Computed values

crystal & functional & result \\
\hline
indium impurity in a cavity of the amorphous Ti$_{0.50}$Si$_{0.50}$ overlayer at its contact with the silicon substrate (site 1, neighbouring 4 Ti and 6 Si, sample 3) & r2SCAN (VASP, relaxed, spin orbit: False) & segregation energy relative to the bulk 0.255 eV; ΔSBH for electrons 0.018 eV; volume expansion caused by the dopant 11.9 Å3 \\
N migration along O-Si⁴⁺-O at the Si(110)/SiO$_2$ interface under -1.2% strain (model A, around site 29, Si-O-Si angles 143° and 157°) & r2SCAN (VASP, on a learned potential's structure, mesh: 2) & E$_f$ (relative to the atom in c-Si) 3.66 eV; reaction energy ΔE for the diffusion step 0.531 eV \\
a Σ13(510) grain boundary in Cu with S for its roomy atom and S for its tight atom & PET-MAD (a learned potential) & segregation energy normalised per defect -0.749 eV; grain-boundary free volume 1.21 angstrom \\
Ru (10$\bar{1}$1) GB (2× supercell) with interstitial C (site 3) and a host vacancy (loose site) & PET-MAD (a learned potential) & segregation energy normalised per defect -0.126 eV; grain-boundary free volume 0.697 angstrom \\
substitutional Sb on Si site 8 of plane 5, with 4 Si nearest neighbors, in wide sample 1 of an amorphous Ti$_{0.50}$Si$_{0.50}$ contact to Si & r2SCAN (VASP, relaxed) & segregation energy relative to the bulk -0.264 eV; ΔSBH for electrons -0.324 eV; volume expansion caused by the dopant 3.48 Å3 \\
Ga-for-Si substitution in layer 4 of a-Ti$_{0.33}$(Si,Ge)0.67/Si$_{0.5}$Ge$_{0.5}$ interface sample 2 (site 1, NN: 1 Ge + 3 Si) & r2SCAN & volume expansion caused by the dopant 0.474 Å3; residual energy (dopant removed) -0.00049 eV; unrecovered volume change after removing the dopant (magnitude) 0.023 Å3 \\
atomic oxygen on the Pt monolayer supported on Ir/Ru(0001) at a strain of +3.5% & BEEF-vdW (Quantum ESPRESSO) & adsorption energy E$_{ads}$ of O at 1/4 monolayer -0.824 eV; incremental adsorption energy of O from 1/4 to 1/2 ML coverage -0.351 eV; E$_{ads}$(O) from 1/2 to 1 ML 0.38 eV; perpendicular O vibrational frequency at 1/4 ML 417 1/cm \\
oxygen on Ru(0001), after 30 L of O2 at 450 K & kinetic Monte Carlo on the mean of r2SCAN and BEEF-vdW & O adatom coverage 0.67 ML \\
Si$_{0.5}$Ge$_{0.5}$ contacted by amorphous Ti$_{0.50}$(Si,Ge)0.50 (wide sample 1) with S in place of Ge at site 4 of plane 2 (neighboring atoms: 2 Ge, 2 Si) & PET-MAD (a learned potential, unrelaxed) & segregation energy relative to the bulk -1.01 eV \\
a-Ti$_{0.50}$Si$_{0.50}$/Si interface model 11 with B_Si in plane 3 (site 1, 4 Si in the first shell) & r2SCAN (our DFT code, unrelaxed) & segregation energy relative to the bulk -0.707 eV; ΔSBH for electrons 0.263 eV \\
wide sample 7 of the Se-doped a-Ti$_{0.50}$(Si,Ge)0.50/Si$_{0.5}$Ge$_{0.5}$ junction (dopant in place of Ge at film site 12, 4 Ti + 2 Ge coordination) & PET-MAD (a learned potential, unrelaxed) & segregation energy relative to the bulk -1.99 eV \\
wide sample 10 of the a-Ti$_{0.50}$(Si,Ge)0.50/Si$_{0.5}$Ge$_{0.5}$ contact stack with P in place of Si in the film (site 16, coordination shell of 3 Ti, 1 Ge and 4 Si) & r2SCAN (VASP, relaxed) & segregation energy relative to the bulk -1.28 eV; ΔSBH for electrons -0.083 eV; volume expansion caused by the dopant -1.48 Å3 \\